DFT results

[HSE06] rhombohedral TiBaO3 [R3m, rhombohedral], Y replacing Ti (YTi): shortest Y–O bond length, q = +1 = 2.16 Å, distance of the Y atom from the lattice site, charge +1 = 0.20 Å, shortest Y–O bond length, q = -1 = 2.17 Å, distance of the Y atom from the lattice site, charge -1 = 0.13 Å